{"formula": "Ti at the coincidence interface of Cu(111) with two sheets of 2H-MoS2", "case": "one solute atom per 1.04 nm², matched at 19:12 surface cells, rotated by 6.6°, MoS2 strained by -0.2% and -0.2%", "xc": "rev-vdW-DF2", "remark": "the same calculation in r2SCAN missed its lab check; an idealized interface, with no sites tried inside the MoS2", "Rice-Wang change in the work of separation per solute atom (negative if embrittling) (solute on the Cu fracture surface) [eV]": 0.40}
{"formula": "amorphous In-Zn oxide (In:Zn = 1:2)", "case": "O atom (bonded to 1 In and 3 Zn; 3.49 Å from the defect) at interstitial H (charge +1; as a hydroxyl; nearest metals Zn at 2.3 Å, Zn at 2.5 Å, Zn at 2.5 Å, In at 2.6 Å and Zn at 2.7 Å)", "xc": "HSE06 on r²SCAN geometries", "remark": "such values missed their lab check; a learned potential made the glass", "quadrupole coupling C_Q of ¹⁷O [MHz]": -2.32}
{"formula": "TiN(111) surface with every next-layer N site occupied by NH", "case": "reaction N-H* + SiH(NMe2)3 → N-SiH(NMe2)2* + HNMe2 (first ligand exchange), 0.93 nm² cell", "xc": "r²SCAN+rVV10", "length of the new Si-N bond in the product [Å]": 1.71}
{"formula": "near-interface N_Si–H complex in SiO2/Si(001) model 2", "case": "0.8 Å into the amorphous SiO2 from interface 1", "xc": "HSE06", "remark": "one site in one model; includes a wider rearrangement of the stack; its depth differs with its charge; not checked against measurements", "binding energy (positive if bound) relative to a free H atom (charge 0 before and after) [eV]": 5.07, "binding energy (positive if bound) relative to a free H atom (Fermi level at the CBM of Si) [eV]": 4.04}